Relaxed structures from a DFT study of these cases:
- As on Ga's site with added H near the interface of Al2O3 on cation-terminated In0.5Ga0.5As(001)
- As on Ga's site near the interface of Al2O3 on cation-terminated In0.5Ga0.5As(001)

They can include metastable forms and reference structures, such as a clean host or a free molecule. Learned potentials proposed many of the starting structures, and made any amorphous part.

A periodic cell (Al58As49Ga27H3In28O98, charge +2, net moment 1 μB), relaxed in r2SCAN:
263
Lattice="11.849 0 0 0 11.7451 0 0.4268 0.5867 31.418" pbc="T T T"
In 6.538 5.662 0.022
In 0.514 0.096 0.111
Ga 9.087 3.138 0.086
O 7.904 10.578 0.149
Ga 2.684 3.334 0.251
In 11.43 6.606 0.28
In 6.155 0.048 0.474
Ga 2.949 9.146 0.875
Ga 9.003 9.269 0.884
As 4.412 4.751 1.513
As 7.672 1.808 1.657
As 10.271 4.7 1.657
As 1.726 1.681 1.839
As 1.569 7.453 1.83
As 7.559 7.467 1.769
As 10.584 10.773 1.904
As 4.45 10.619 2.021
In 0.074 3.221 3.124
In 5.955 3.273 3.077
Ga 9.055 0.371 3.232
Ga 3.132 6.08 3.196
Ga 8.916 6.065 3.252
In 6.033 8.965 3.307
In 0.125 9.106 3.331
Ga 3.043 0.347 3.407
As 1.726 4.628 4.638
As 7.677 10.543 4.635
As 4.504 1.798 4.722
As 10.345 1.84 4.723
As 7.557 4.623 4.703
As 4.368 7.586 4.743
As 10.337 7.561 4.682
As 1.726 10.544 4.805
In 6.078 0.249 6.139
In 0.143 6.122 6.123
Ga 9.002 9.071 6.129
In 11.926 0.309 6.166
Ga 3.078 3.213 6.157
Ga 8.961 3.227 6.193
In 6.021 6.138 6.176
Ga 3.068 9.078 6.239
As 1.712 1.751 7.634
As 4.426 4.669 7.641
As 10.375 4.681 7.627
As 7.634 7.629 7.625
As 10.346 10.541 7.616
As 4.464 10.557 7.649
As 7.634 1.725 7.659
As 1.695 7.594 7.659
Ga 9.001 0.248 9.099
Ga 3.072 0.275 9.085
In 6.031 3.212 9.101
In 11.95 3.195 9.109
Ga 3.081 6.131 9.091
Ga 9.027 6.167 9.067
In 6.046 9.086 9.117
In 11.927 9.075 9.091
As 7.667 4.698 10.534
As 1.681 10.551 10.548
As 4.433 1.742 10.57
As 10.375 1.691 10.588
As 1.697 4.698 10.562
As 4.468 7.566 10.57
As 10.362 7.606 10.604
As 7.647 10.543 10.603
Ga 3.043 9.037 11.93
In 6.074 0.322 12.031
Ga 3.061 3.23 11.983
Ga 9.017 3.218 11.979
In 6.143 6.175 12.055
In 11.989 6.155 12.069
Ga 8.987 9.058 12.064
In 11.948 11.965 12.094
As 4.414 10.502 13.339
As 4.511 4.663 13.435
As 1.681 1.81 13.478
As 7.652 1.836 13.51
As 10.37 4.655 13.494
As 1.731 7.656 13.546
As 7.705 7.602 13.65
As 10.336 10.465 13.587
Ga 3.068 11.978 14.724
Ga 3.189 6.15 14.844
Ga 8.982 0.314 14.913
In 5.973 9.146 14.894
In 6.003 3.237 15.028
In 11.888 3.2 15.023
Ga 9.131 6.062 15.089
In 11.832 8.893 15.109
As 1.578 10.707 16.216
As 4.544 1.427 16.28
As 1.958 4.563 16.266
As 7.33 10.87 16.358
As 10.317 1.673 16.493
As 4.505 7.629 16.48
As 7.662 4.633 16.568
As 10.658 7.145 16.751
As 8.911 9.267 17.368
Ga 2.874 9.142 17.48
Ga 3.09 2.794 17.564
In 6.553 6.641 17.833
In 0.317 0.517 17.945
Ga 8.848 2.906 18.018
In 1.286 6.022 18.219
In 6.035 0.498 18.304
O 1.458 8.117 18.289
O 9.682 10.442 18.387
O 1.59 2.128 18.528
O 7.679 8.456 18.522
O 7.816 1.546 18.932
O 4.261 3.359 18.912
H 9.614 3.707 19.105
O 2.827 10.092 19.185
O 3.171 6.061 19.488
O 4.354 0.759 19.642
Al 4.465 4.882 19.714
O 5.914 5.925 19.729
Al 1.33 9.175 19.682
O 0.706 4.623 19.766
O 5.765 10.292 19.78
O 11.762 11.737 19.938
Al 1.144 2.925 20.028
H 10.994 6.693 20.015
Al 7.221 9.332 20.044
Al 10.206 10.695 20.062
O 11.465 9.337 20.242
Al 4.088 10.851 20.213
Al 4.352 2.326 20.599
O 11.725 6.866 20.628
Al 8 1.53 20.727
O 6.261 2.347 20.916
O 11.48 2.531 20.862
O 8.801 9.717 20.874
O 9.589 0.517 21.036
Al 2.974 6.825 21.04
O 2.131 8.338 21.03
O 2.541 2.895 21.098
O 4.586 4.133 21.322
Al 0.424 5.318 21.347
O 6.974 8.083 21.271
Al 6.036 6.609 21.38
Al 11.469 0.827 21.596
O 8.592 3.1 21.551
Al 11.24 8.302 21.626
O 3.249 10.63 21.849
O 7.334 12.032 21.907
Al 10.3 3.28 22.026
Al 6.859 3.685 21.987
O 2.04 5.654 22.011
O 4.418 6.882 21.997
O 4.299 1.246 22.195
O 10.842 4.956 22.298
O 1.248 0.885 22.431
Al 3.049 4.077 22.437
O 6.867 5.426 22.385
O 9.865 7.582 22.431
Al 8.333 8.578 22.406
Al 2.247 9.283 22.563
Al 5.969 1.134 22.652
Al 8.958 11.531 22.736
O 0.446 8.975 22.815
O 10.864 11.282 22.834
Al 2.888 12.117 22.877
O 11.015 2.269 23.28
O 6.552 2.702 23.411
O 8.583 9.961 23.535
O 1.55 3.759 23.584
Al 10.163 6.203 23.62
O 4.14 4.719 23.731
O 2.975 8.154 23.7
Al 1.039 2.052 23.817
O 7.649 7.694 23.827
Al 3.802 6.547 23.877
Al 11.882 10.334 23.912
O 8.873 1.119 23.953
Al 7.135 6.039 24.101
O 1.896 10.431 24.115
O 8.872 5.208 24.239
O 2.799 1.343 24.38
O 11.767 6.411 24.394
O 6.181 12.189 24.375
Al 7.367 1.729 24.626
Al 1.157 5.124 24.726
O 5.358 6.856 24.651
Al 10.304 1.684 24.963
Al 8.238 8.968 25.032
O 12.084 1.349 25.226
Al 5.038 4.494 25.245
O 2.606 5.967 25.231
Al 2.486 9.052 25.152
O 6.765 4.758 25.268
O 6.412 9.559 25.343
O 11.044 9.621 25.269
O 9.582 7.526 25.416
Al 8.522 4.152 25.706
Al 11.489 7.818 25.7
O 10.261 3.377 25.771
Al 3.691 1.418 25.918
Al 5.458 8.177 25.864
Al 6.089 11.213 25.87
O 4.66 2.936 25.997
O 7.877 2.511 26.05
O 1.302 8.366 26.217
O 9.748 0.501 26.308
O 1.04 4.293 26.296
O 3.801 8.747 26.251
O 4.567 11.753 26.535
O 8.638 9.66 26.647
Al 10.305 10.521 26.747
O 4.528 5.322 26.846
Al 0.749 1.036 26.864
Al 2.629 5.09 27.021
O 11.19 6.601 27.027
Al 9.425 6.664 26.994
O 6.603 7.447 27.032
O 2.399 1.474 27.145
Al 11.424 3.666 27.109
O 12.122 11.165 27.101
O 8.74 5.069 27.23
O 6.958 12.056 27.202
Al 8.463 1.295 27.415
Al 2.647 8.08 27.626
Al 4.867 3.643 27.763
O 11.544 2.059 27.866
O 1.934 6.448 27.966
Al 7.644 8.822 28.007
Al 5.618 6.325 28.098
O 3.115 3.797 28.204
O 10.837 9.454 28.226
O 4.196 7.513 28.424
O 8.901 7.479 28.398
O 6.052 9.686 28.37
Al 5.433 12.081 28.384
O 4.927 2.07 28.49
O 8.727 2.695 28.529
O 6.262 4.625 28.459
Al 12.125 6.212 28.452
Al 0.399 10.384 28.65
Al 8.011 4.26 28.722
O 11.766 4.499 28.685
O 1.995 9.496 28.704
Al 3.092 1.937 28.786
O 9.266 12.072 28.853
O 3.724 11.883 29.152
Al 10.645 1.354 29.275
Al 5.228 8.553 29.419
Al 9.995 8.465 29.459
O 8.437 9.498 29.486
O 6.26 7.127 29.702
O 11.438 7.185 29.676
Al 3.054 10.453 29.785
Al 8.112 11.152 29.817
O 11.801 11.739 29.751
O 6.538 11.983 29.841
O 1.714 2.121 29.917
Al 0.647 3.539 30.039
O 8.338 4.784 30.429
O 10.899 2.674 30.559
O 4.224 9.365 30.584
H 4.119 3.261 30.671
O 1.506 4.661 31.065
O 10.451 8.806 31.176
O 2.168 10.753 31.266

A periodic cell (Al58As49Ga27H3In28O98, charge +3), relaxed in r2SCAN:
263
Lattice="11.849 0 0 0 11.7451 0 0.4268 0.5867 31.418" pbc="T T T"
In 6.546 5.65 0.024
In 0.514 0.091 0.105
Ga 9.096 3.134 0.094
O 7.908 10.57 0.143
Ga 2.681 3.335 0.245
In 11.44 6.598 0.284
In 6.162 0.041 0.469
Ga 2.953 9.144 0.874
Ga 9.01 9.264 0.879
As 4.406 4.757 1.509
As 7.667 1.809 1.653
As 10.268 4.704 1.661
As 1.719 1.684 1.833
As 1.568 7.459 1.833
As 7.556 7.471 1.761
As 10.58 10.78 1.898
As 4.448 10.626 2.017
In 0.071 3.225 3.117
In 5.945 3.276 3.065
Ga 9.048 0.377 3.223
Ga 3.129 6.085 3.191
Ga 8.906 6.073 3.247
In 6.026 8.967 3.295
In 0.118 9.114 3.322
Ga 3.038 0.357 3.398
As 1.714 4.639 4.632
As 7.665 10.551 4.624
As 4.489 1.814 4.717
As 10.333 1.853 4.715
As 7.539 4.635 4.693
As 4.356 7.6 4.737
As 10.318 7.581 4.674
As 1.712 10.56 4.795
In 6.066 0.261 6.117
Ga 3.063 3.228 6.149
In 0.125 6.14 6.097
Ga 8.986 9.089 6.123
In 11.913 0.325 6.152
Ga 8.945 3.244 6.174
In 6.003 6.149 6.163
Ga 3.053 9.095 6.222
As 7.613 1.746 7.639
As 1.692 1.77 7.628
As 4.402 4.691 7.638
As 10.352 4.708 7.606
As 1.667 7.615 7.638
As 7.608 7.646 7.618
As 4.442 10.582 7.63
As 10.325 10.571 7.611
Ga 9.002 6.184 9.046
Ga 3.056 0.296 9.067
Ga 8.98 0.288 9.081
In 6.008 3.223 9.079
In 11.928 3.232 9.08
Ga 3.041 6.155 9.069
In 6.011 9.106 9.091
In 11.909 9.101 9.068
As 7.641 4.712 10.519
As 4.407 7.603 10.546
As 1.664 10.575 10.535
As 4.404 1.769 10.566
As 10.345 1.755 10.575
As 1.666 4.724 10.559
As 10.339 7.63 10.579
As 7.607 10.581 10.567
Ga 3.003 9.065 11.936
In 11.949 0.294 12.034
In 6.049 0.35 12.012
Ga 3.03 3.255 11.974
Ga 8.992 3.266 11.989
In 6.062 6.174 11.982
Ga 8.952 9.096 11.993
In 11.956 6.187 12.052
As 4.382 10.54 13.34
As 4.471 4.685 13.437
As 1.656 1.85 13.494
As 7.626 1.858 13.511
As 10.33 4.736 13.529
As 7.61 7.639 13.531
As 10.308 10.539 13.477
As 1.683 7.676 13.568
Ga 3.043 12.006 14.736
Ga 9.008 0.344 14.865
Ga 3.154 6.164 14.854
In 5.926 9.129 14.852
In 11.83 3.223 15.02
In 5.989 3.273 15.018
Ga 8.965 6.171 15.006
In 11.789 9.043 15.018
As 1.562 10.734 16.237
As 4.568 1.431 16.281
As 1.926 4.564 16.279
As 7.38 10.814 16.31
As 10.311 1.667 16.498
As 4.49 7.63 16.484
As 7.657 4.654 16.559
As 10.352 7.482 16.682
As 8.878 9.285 17.412
Ga 2.839 9.124 17.462
Ga 3.107 2.783 17.596
In 6.523 6.619 17.845
In 0.316 0.536 17.977
Ga 8.843 2.893 18.02
In 6.039 0.483 18.326
In 1.507 5.96 18.329
O 1.439 8.05 18.282
O 9.729 10.419 18.378
O 7.69 8.47 18.532
O 1.603 2.136 18.558
O 7.828 1.516 18.927
O 4.278 3.352 18.939
H 9.594 3.713 19.101
O 2.815 10.045 19.173
O 3.278 6.051 19.55
O 4.315 0.738 19.619
Al 1.332 9.114 19.684
O 0.766 4.628 19.823
Al 4.548 4.841 19.773
O 5.979 5.898 19.765
O 5.767 10.304 19.761
O 11.756 11.748 19.954
Al 1.166 2.918 20.071
H 11.02 6.647 20.069
Al 7.224 9.356 20.069
Al 10.227 10.696 20.083
O 11.48 9.324 20.247
Al 4.065 10.833 20.201
Al 4.362 2.273 20.619
Al 8.001 1.519 20.739
O 11.759 6.853 20.66
O 6.261 2.288 20.895
O 11.481 2.547 20.865
O 8.817 9.719 20.864
O 9.592 0.517 21.045
O 2.15 8.302 21.032
O 2.586 2.896 21.121
Al 3.022 6.814 21.099
O 6.986 8.098 21.277
O 4.674 4.082 21.373
Al 0.447 5.309 21.414
Al 6.082 6.609 21.414
Al 11.457 0.851 21.63
O 8.57 3.094 21.551
Al 11.255 8.293 21.64
O 3.239 10.604 21.83
O 7.339 11.994 21.905
Al 10.28 3.293 22.038
Al 6.786 3.668 21.978
O 2.086 5.639 22.042
O 4.467 6.869 22.032
O 4.308 1.181 22.192
O 10.846 4.955 22.329
O 1.258 0.883 22.429
O 6.885 5.409 22.405
O 9.877 7.586 22.439
Al 8.351 8.571 22.413
Al 3.077 4.054 22.477
Al 2.257 9.263 22.562
Al 5.974 1.08 22.666
Al 8.962 11.524 22.745
O 0.466 8.974 22.818
O 10.867 11.267 22.836
Al 2.882 12.076 22.896
O 11.016 2.236 23.257
O 6.528 2.668 23.401
O 8.588 9.953 23.536
O 1.555 3.75 23.589
Al 10.152 6.25 23.698
O 2.991 8.143 23.704
Al 1.055 2.041 23.824
O 4.16 4.707 23.756
O 7.662 7.675 23.827
Al 3.82 6.535 23.914
Al 11.897 10.332 23.915
O 8.87 1.117 23.951
Al 7.15 6.016 24.118
O 1.927 10.438 24.102
O 8.881 5.192 24.254
O 2.811 1.342 24.378
O 11.802 6.415 24.393
O 6.194 12.161 24.383
Al 7.362 1.723 24.628
Al 1.169 5.117 24.74
O 5.378 6.843 24.675
Al 10.307 1.664 24.961
Al 8.232 8.962 25.027
O 12.09 1.328 25.219
O 2.621 5.956 25.247
Al 2.517 9.059 25.155
Al 5.055 4.474 25.268
O 6.779 4.731 25.278
O 6.426 9.543 25.346
O 11.067 9.606 25.269
O 9.624 7.481 25.372
Al 8.537 4.131 25.713
Al 11.531 7.814 25.703
O 10.275 3.356 25.762
Al 3.697 1.408 25.924
Al 5.476 8.164 25.887
Al 6.095 11.194 25.882
O 4.675 2.916 26.009
O 7.886 2.493 26.054
O 1.333 8.368 26.215
O 1.049 4.282 26.302
O 3.824 8.747 26.255
O 9.753 12.222 26.301
O 4.571 11.739 26.535
O 8.662 9.62 26.64
Al 10.32 10.503 26.749
Al 0.753 1.025 26.865
O 4.543 5.306 26.859
Al 2.642 5.079 27.035
Al 9.452 6.648 26.985
O 11.216 6.607 27.028
O 6.63 7.422 27.035
O 2.402 1.466 27.145
Al 11.428 3.654 27.111
O 12.133 11.153 27.1
O 8.772 5.051 27.231
O 6.963 12.041 27.206
Al 8.472 1.275 27.414
Al 2.663 8.074 27.63
Al 4.881 3.63 27.778
O 11.546 2.047 27.864
O 1.947 6.441 27.971
Al 7.662 8.794 28.011
Al 5.638 6.308 28.106
O 3.125 3.784 28.211
O 10.85 9.444 28.227
O 4.214 7.502 28.418
O 8.925 7.461 28.389
O 6.068 9.663 28.359
Al 5.438 12.073 28.389
O 4.935 2.059 28.504
O 8.757 2.677 28.527
O 6.286 4.607 28.46
Al 12.139 6.203 28.459
Al 8.036 4.244 28.725
O 11.77 4.491 28.683
O 2.003 9.486 28.706
Al 0.407 10.38 28.655
Al 3.097 1.926 28.791
O 9.268 12.051 28.846
O 3.727 11.873 29.148
Al 10.635 1.353 29.272
Al 5.241 8.543 29.42
Al 10.011 8.451 29.46
O 8.447 9.476 29.487
O 6.275 7.117 29.702
O 11.449 7.174 29.681
O 11.799 11.738 29.748
Al 3.062 10.442 29.785
Al 8.115 11.131 29.811
O 6.541 11.961 29.84
O 1.719 2.117 29.92
Al 0.648 3.532 30.041
O 8.35 4.773 30.43
O 10.903 2.668 30.562
O 4.233 9.356 30.583
H 4.127 3.264 30.675
O 1.504 4.662 31.06
O 10.464 8.8 31.178
O 2.172 10.748 31.262

A periodic cell (Al58As49Ga27H3In28O98, charge +1), relaxed in r2SCAN:
263
Lattice="11.849 0 0 0 11.7451 0 0.4268 0.5867 31.418" pbc="T T T"
In 6.527 5.668 0.023
In 0.511 0.102 0.114
Ga 9.08 3.143 0.081
O 7.904 10.594 0.149
Ga 2.683 3.332 0.254
In 11.424 6.614 0.276
In 6.151 0.055 0.481
Ga 2.942 9.149 0.875
Ga 8.996 9.276 0.883
As 4.414 4.745 1.523
As 7.675 1.811 1.662
As 10.273 4.7 1.653
As 1.729 1.678 1.845
As 1.569 7.451 1.831
As 7.56 7.468 1.773
As 10.585 10.768 1.909
As 4.451 10.613 2.025
In 0.075 3.22 3.13
In 5.96 3.271 3.091
Ga 9.057 0.367 3.24
Ga 3.135 6.075 3.204
Ga 8.921 6.062 3.257
In 6.034 8.962 3.317
In 0.126 9.1 3.341
Ga 3.047 0.34 3.417
As 1.733 4.618 4.645
As 7.682 10.535 4.643
As 4.512 1.787 4.732
As 10.354 1.83 4.73
As 7.568 4.616 4.713
As 10.346 7.548 4.693
As 4.375 7.575 4.753
As 1.733 10.533 4.815
In 0.154 6.107 6.141
Ga 9.008 9.057 6.142
In 6.085 0.237 6.16
In 0.084 0.297 6.183
Ga 3.086 3.2 6.172
Ga 8.972 3.215 6.209
In 6.03 6.128 6.193
Ga 3.077 9.064 6.255
As 1.724 1.733 7.647
As 10.393 4.659 7.643
As 7.646 7.616 7.64
As 10.357 10.519 7.624
As 7.65 1.708 7.673
As 4.44 4.651 7.652
As 1.711 7.574 7.675
As 4.477 10.536 7.666
Ga 9.013 0.219 9.12
Ga 3.079 0.25 9.107
In 6.049 3.198 9.122
In 11.963 3.168 9.139
Ga 3.102 6.11 9.117
Ga 9.048 6.152 9.085
In 6.057 9.065 9.149
In 11.937 9.051 9.111
As 7.694 4.684 10.545
As 10.394 1.646 10.605
As 4.453 1.715 10.574
As 1.713 4.677 10.579
As 4.491 7.537 10.602
As 10.379 7.584 10.628
As 1.689 10.52 10.565
As 7.669 10.511 10.631
Ga 3.082 3.198 11.994
Ga 9.041 3.19 11.987
Ga 3.047 9.004 11.96
In 6.087 0.294 12.052
In 0.164 6.136 12.102
In 6.2 6.168 12.098
Ga 9.008 9.025 12.119
In 11.944 11.902 12.138
As 4.433 10.464 13.347
As 4.551 4.634 13.419
As 1.701 1.758 13.465
As 7.67 1.82 13.509
As 10.411 4.6 13.498
As 1.739 7.634 13.591
As 7.771 7.559 13.724
As 10.354 10.404 13.664
Ga 3.076 11.935 14.734
Ga 3.237 6.117 14.841
Ga 8.982 0.306 14.94
In 6.011 9.138 14.919
In 6.006 3.198 15.039
In 11.968 3.182 15.035
Ga 9.236 5.957 15.177
In 11.808 8.777 15.241
As 1.585 10.657 16.223
As 4.536 1.401 16.286
As 2.062 4.505 16.254
As 7.258 10.951 16.363
As 10.35 1.673 16.489
As 4.552 7.594 16.476
As 7.66 4.593 16.585
As 10.622 7.061 16.913
As 8.868 9.394 17.317
Ga 2.899 9.079 17.471
Ga 3.121 2.776 17.577
In 6.624 6.658 17.847
In 0.342 0.501 17.942
Ga 8.868 2.894 18.022
In 1.005 5.98 18.004
In 6.023 0.525 18.323
O 1.494 8.054 18.265
O 9.594 10.552 18.409
O 1.612 2.115 18.533
O 7.657 8.512 18.5
O 7.817 1.56 18.939
O 4.307 3.324 18.925
H 9.651 3.693 19.099
O 2.838 10.042 19.176
O 3.22 6.015 19.467
O 4.307 0.739 19.631
Al 1.336 9.113 19.643
O 0.696 4.628 19.705
Al 4.505 4.868 19.699
O 5.968 5.907 19.736
O 5.772 10.316 19.804
H 11.014 6.753 19.909
O 11.753 11.763 19.941
Al 1.15 2.946 20.004
Al 7.237 9.357 20.036
Al 10.205 10.725 20.046
O 11.47 9.349 20.189
Al 4.074 10.829 20.204
Al 4.341 2.296 20.584
O 11.688 6.883 20.597
Al 7.993 1.539 20.735
O 6.238 2.276 20.91
O 11.489 2.552 20.855
O 8.826 9.723 20.893
O 9.589 0.547 21.047
Al 2.977 6.798 20.976
O 2.119 8.306 21.015
O 2.561 2.934 21.076
O 4.674 4.104 21.333
Al 0.416 5.334 21.27
O 6.976 8.108 21.27
Al 6.038 6.634 21.371
O 8.546 3.124 21.538
Al 11.467 0.847 21.583
Al 11.201 8.323 21.577
O 3.223 10.617 21.839
Al 6.721 3.709 21.942
O 7.34 12.022 21.919
Al 10.269 3.282 21.989
O 2.029 5.643 21.972
O 4.407 6.883 21.98
O 4.279 1.226 22.191
O 10.846 4.955 22.252
O 1.246 0.91 22.42
Al 3.05 4.09 22.423
O 6.856 5.448 22.386
O 9.854 7.582 22.424
Al 8.33 8.595 22.414
Al 2.221 9.264 22.532
Al 5.959 1.129 22.627
Al 8.96 11.544 22.737
O 0.414 8.981 22.777
O 10.863 11.309 22.838
Al 2.87 12.101 22.876
O 11.001 2.302 23.27
O 6.508 2.718 23.387
Al 10.187 6.16 23.534
O 8.591 9.976 23.549
O 1.561 3.767 23.586
O 4.137 4.737 23.714
O 2.952 8.156 23.687
Al 1.033 2.07 23.804
Al 3.798 6.563 23.845
O 7.638 7.717 23.835
O 8.865 1.144 23.946
Al 11.864 10.328 23.89
Al 7.148 6.054 24.085
O 1.87 10.428 24.097
O 8.885 5.242 24.24
O 6.176 0.465 24.372
O 2.79 1.334 24.38
O 11.74 6.412 24.388
Al 7.353 1.765 24.594
O 5.342 6.869 24.648
Al 1.15 5.136 24.713
Al 10.295 1.712 24.948
Al 8.237 8.984 25.045
Al 2.461 9.051 25.135
O 12.076 1.389 25.221
Al 5.034 4.526 25.232
O 2.601 5.977 25.218
O 6.766 4.781 25.257
O 6.402 9.578 25.349
O 11.033 9.638 25.262
O 9.545 7.586 25.475
Al 8.517 4.175 25.701
Al 11.45 7.825 25.695
O 10.251 3.4 25.776
Al 3.689 1.434 25.908
Al 5.445 8.193 25.853
Al 6.092 11.238 25.865
O 7.865 2.532 26.03
O 4.648 2.963 25.986
O 1.277 8.37 26.207
O 3.781 8.761 26.236
O 9.746 0.528 26.303
O 1.032 4.312 26.29
O 4.57 11.775 26.539
O 8.617 9.711 26.659
Al 10.295 10.544 26.736
Al 0.745 1.057 26.849
O 4.52 5.344 26.842
Al 2.621 5.108 27.005
O 11.171 6.598 27.025
Al 9.405 6.681 27.009
O 6.585 7.474 27.038
O 2.396 1.486 27.14
Al 11.42 3.686 27.105
O 12.113 11.187 27.092
O 8.717 5.088 27.232
O 6.954 12.076 27.208
Al 8.456 1.32 27.401
Al 2.636 8.097 27.612
Al 4.855 3.662 27.752
O 11.546 2.077 27.865
O 1.926 6.463 27.957
Al 7.636 8.855 28.009
Al 5.603 6.345 28.095
O 3.103 3.814 28.196
O 10.831 9.469 28.217
Al 12.118 6.226 28.443
O 4.183 7.536 28.419
O 8.884 7.498 28.414
O 6.044 9.711 28.386
Al 5.432 12.1 28.381
O 4.919 2.09 28.484
O 8.698 2.714 28.518
O 6.244 4.644 28.46
Al 0.395 10.398 28.634
Al 7.991 4.276 28.718
O 11.765 4.512 28.687
O 1.991 9.514 28.695
Al 3.087 1.951 28.779
O 9.267 12.098 28.851
O 3.721 11.899 29.155
Al 10.658 1.36 29.269
Al 5.218 8.568 29.419
Al 9.989 8.487 29.456
O 8.437 9.527 29.487
O 6.239 7.137 29.71
O 11.439 7.202 29.67
O 11.806 11.745 29.747
Al 3.048 10.467 29.782
Al 8.111 11.181 29.814
O 6.536 12.009 29.845
O 1.713 2.131 29.917
Al 0.647 3.55 30.036
O 8.326 4.791 30.429
O 10.897 2.681 30.553
O 4.212 9.375 30.585
H 4.118 3.265 30.672
O 1.507 4.662 31.071
O 10.447 8.816 31.175
O 2.164 10.76 31.267
